First-principles data

With GGA-PBE, we obtain for orthorhombic RuNbSi [Ima2, no. 46] an energy of formation of -0.67 eV/atom. In experiments on AlPO4 (hexagonal, P3121), the formation enthalpy is -1734 kJ/mol (298.15 K). Calculations on AlPO4 [P2/c] with r²SCAN yield an energy of formation of -2.56 eV/atom.